Computed values

B1 Cu2 Ga1 S1 Se3 (No. 6)
functional: DFT-r2SCAN
average distance between each Se atom and its closest neighbour: 2.116 Å
average distance between each S atom and its closest neighbour: 1.949 Å

S1 Se3 Si1 Sn2 (No. 8)
functional: DFT-HSE06
average distance between each Se atom and its closest neighbour: 2.272 Å
average distance between each S atom and its closest neighbour: 2.148 Å

ordered LaGaTeSe$_{0.5}$S$_{0.5}$ (No. 6)
functional: DFT-r2SCAN
average distance between each Se atom and its closest neighbour: 2.505 Å
average distance between each S atom and its closest neighbour: 2.948 Å

Li3PTe2Se2 (Pc)
functional: DFT-PBEsol
average distance between each Se atom and its closest neighbour: 2.226 Å
average distance between each Te atom and its closest neighbour: 2.456 Å